Calculated properties

crystal  symmetry  case  method  remark  result
bare CoSi2(111), ending in a Si-Co-Si trilayer  -  surface Si atom (bonded to 2 Co, and to O and Cl of the adsorbate; 0.7 Å above the adsorbate-free surface's top heavy atom) beside reacted MoOCl4 (split into Cl2MoO (on Co and Si), Cl (on Si) and Cl (on Co and Si)), coverage 0.91 per nm²  PBEsol ΔSCF on r2SCAN+rVV10 geometries  its lab check passed, but had no case like this; other products may be lower  EB(Si 2p3/2) (EF = 0, calibrated to one experimental line) 100.26 eV; XPS chemical shift of Si 2p3/2 from the substrate component 0.69 eV
TiN(111) with a complete O monolayer at the would-be N positions and 1/3 ML of H bound to O  -  Cl atom (in Cl3Ti; bonded to Ti; one of 3 alike) of the adsorbed product of the step O-H* + TiCl4 → O-TiCl3* + HCl, coverage 1.08 per nm²  PBEsol ΔSCF on r2SCAN+rVV10 geometries  its lab check passed, but had no case like this; an idealized termination; the product may have lower forms  EB(Cl 2p3/2) (EF = 0, calibrated to one experimental line) 197.95 eV
tetragonal STO  I4/mcm, No. 140  Al_Ti–F_O center, charge +1, spin 1/2, on the O site with 4 Sr and 2 Ti at a mean 2.49 Å, about C1 symmetry, nucleus: Ti with 6 O at 1.85 to 2.18 Å, 2.18 Å from the atom with the most spin  r2SCAN on HSE06 geometries  some of the distortion may be the host's own; in a test radical the isotropic part was over 25% off the all-electron value  isotropic hyperfine parameter a for ⁴⁷Ti 1.65 MHz; A_dip(⁴⁷Ti) (A∥ = A_iso + 2A_dip) -0.19 MHz
wurtzite gallium(III) nitride  -  Cd_Ga–S_N center, charge +1, spin 1/2, about C1 symmetry, nucleus: Ga with 4 N at 1.93 to 1.95 Å, 1.95 Å from the atom with the most spin, the lower in isotropic coupling's size of 2 such  HSE06  the isotropic part lacks core polarization  ⁶⁹Ga principal hyperfine coupling constant (smallest in magnitude) -78.6 MHz; intermediate-magnitude principal value of the ⁶⁹Ga hyperfine tensor -82.9 MHz; ⁶⁹Ga principal hyperfine coupling constant (largest in magnitude) -85.3 MHz
Ta(CH3OH)(CH3O)4(NH)* → Ta(CH3O)4(NH)* + CH3OH* on TaN(10-11) (ε phase, N-term.)  -  -  rev-vdW-DF2  this method puts whole depositions too far uphill  reaction energy for separately adsorbed reactants and products -1.38 eV
amorphous indium-zinc oxide (5:1 In:Zn)  -  O atom (bonded to 3 In at 2.09 to 2.11 Å), defect-free, quenched sample 6  LAK on r2SCAN geometries  such values missed their lab check; a learned potential made the glass  ¹⁷O quadrupole coupling C_Q (eQV_zz/h) 3.41 MHz
added boron atom in amorphous Ti35Al15N50  -  in one cell, at the highest saddle of the easiest endless path, with nearby atoms N 1.43, N 1.44, Ti 2.23, Ti 2.33, Ti 2.53 Å away, without zero-point energy  PBEsol on rescaled r2SCAN geometries  not checked against measurements; a site's energy may be too low, if the glass itself settled; a cell of the glass isn't fully settled; the settled glass's own saddles weren't calculated, which makes the barrier unsure; a most stable site has a host atom moved to another place, and a lower one may have been missed; for H in metallic glasses such barriers are mostly above the measured ones; a learned potential made the glass  activation energy of the diffusion coefficient 2.34 eV
α-AlF3  R-3c  Bi on Al's site  G0W0@r2SCAN + r2SCAN relaxation energies  spin-orbit coupling matters here, and is left out; the host's gap may be too narrow; not converged with the cell's size; not checked against measurements  trap level Et − Ev (+/0) 3.78 eV
amorphous Ga-Zn oxide (Ga:Zn = 1:1)  -  O atom (bonded to 1 Ga and 2 Zn; 3.56 Å from the defect) at interstitial H (charge -1; as a hydroxyl; nearest metals Ga at 2.5 Å, Ga at 2.6 Å, Zn at 2.6 Å, Zn at 2.9 Å and Zn at 3.4 Å)  LAK on r2SCAN geometries  such values missed their lab check; a learned potential made the glass; metals trap two of the electrons; includes a lasting rearrangement of the glass  ¹⁷O quadrupole coupling C_Q (eQV_zz/h) 4.79 MHz
intermediate in the aqueous cleavage of the Si-O bond of SiF2-O in the ring SiF2O(SiH2O) (a cluster model of strained SiO2) by water (helped by H3PO4)  -  3 further explicit waters, etchant at 1 mol/L, associative path; at this point: adduct  B3LYP-D4/C-PCM  -  interatomic distance r(Si-O) for the bond to the departing group 1.821 Å
(-111)-oriented monoclinic ZrO2 after surface hydroxylation (4.5 × 10¹⁴ OH/cm² in bridging sites)  -  C atom (bonded to 2 H, O and C; one of 3 alike) of intact adsorbed (3-aminopropyl)triethoxysilane, coverage 0.75 per nm²  r2SCAN+rVV10  a bond of the surface opens  d_min(C–H) 1.09 Å; max. C-H bond distance 1.10 Å; C–O bond length 1.43 Å; C–C bond length 1.51 Å; height h above the top non-H atom of the adsorbate-free slab 2.5 Å
gas-phase ion-pair formation e⁻ + AlMe3(py) → AlMe3⁻ + pyridine⁺ + e⁻  -  py: pyridine  CCSD(T)//ωB97X-D3(BJ)  not checked against measurements  thermochemical threshold at 0 K 10.36 eV
a free-standing (101) film of 6 cation layers cut from anatase (I41/amd) TiO2  -  2×1 cell, bare, doped with 1 La for Ti and 1 F for O per 39 Å² cell, dopants in the second cation layer  r2SCAN on r2SCAN+rVV10 geometries  the same calculation in r2SCAN+rVV10 missed its lab check  E_seg(La) relative to mid-slab sites (negative if the segregated site is preferred) -0.224 eV per La
uncoated rutile-phase TiO2(110)  -  ordered monolayer of the thiol C2H6S (R-SH → RS* + H*, R = ethyl, H* on a surface anion)  r2SCAN+rVV10 on rev-vdW-DF2 geometries  not checked against measurements; sensitive to the slab's thickness; a small difference, which magnifies errors; at one density or more, protons moved, so the layer isn't quite the equation's product  differential reaction energy per molecule from 2.61 to 3.49 molecules/nm² (negative = favorable) -1.2 eV
clean Mo(110)  -  band of the skeletal bend at N bonded to two C and two Mo (mixed with the antisymmetric Mo-N stretch of N bonded to two C and two Mo; the lower in wavenumber of 2 such; one mode per cell) at the reacting site after the step SiMe3(NMe2) → SiMe3* + NMe2*, 1.1 nm² cell  r2SCAN+rVV10  not checked against measurements; the product may have lower forms  IIR per cell (E ⊥ surface) 0.0 km/mol
Bi transport along the Σ11 (113)/[1-10] symmetric tilt grain boundary in face-centred cubic Cu  -  -  PBEsol  the same calculation in r2SCAN missed its lab check  energy of substitutional Bi relative to the lowest-energy Bi configuration there 0.00 eV; energy of the Bi_Cu–V_Cu pair relative to the most stable Bi state there 0.04 eV